Computed values

crystal  space group  case  theory  remark  result
amorphous Si3N4 with 4.3 NH2 and 4.3 NH per nm²  -  reaction N-H* + Ru(EtCp)2 → N-Ru(EtCp)* + EtCpH (Ru(EtCp)2 = bis(ethylcyclopentadienyl)ruthenium) at a full inhibitor layer of trichloro(propyl)silane (bound by Si(nPr)Cl3 + H* → SiC3H7Cl2* + HCl; 2.6 per nm²), less one molecule per cell,, 1.16 nm² cell  r2SCAN+rVV10  one patch of a glass that a learned potential made; the slab has a lower form  reacting H-C distance at the transition state 1.35 Å; reacting Ru-N distance at the transition state 2.27 Å; reacting N-H distance at the transition state 1.37 Å; reacting Ru-C distance at the transition state (shortest of 5) 2.30 Å; reacting Ru-C distance at the transition state (longest of 5) 3.41 Å
one K atom on free-standing graphene with a 21.8° tilt boundary of pentagons and heptagons  -  where it lands, in a periodic sheet of 96 atoms  r2SCAN+rVV10  -  work function (on the atom's side) 3.23 eV
C  Fd-3m  B migration by the vacancy mechanism, path: the lowest for long-range travel, on C's site, paired with a vacancy of C, charge -2  r2SCAN  the pair may not be bound; this method missed its lab check  migration volume (positive if pressure raises the barrier) -0.3 Å³; slope of the migration barrier with tensile biaxial strain in the (001) plane (minimum over orientations) -8 meV/%; slope of the migration barrier with tensile biaxial strain in the (001) plane (maximum over orientations) 54 meV/%; slope of the migration barrier with tensile strain under uniaxial stress along [110] (minimum over orientations) -148 meV/%; slope of the migration barrier with tensile strain under uniaxial stress along [110] (maximum over orientations) 141 meV/%
reaction Mo(EtCp)2* → Mo(cyclo[C(CH2CH2)CHCHCHCH])(EtCp)* + H* on Mo(110)  -  -  RPBE//rev-vdW-DF2  this method puts whole depositions too far uphill  reaction energy (each species adsorbed separately) 0.10 eV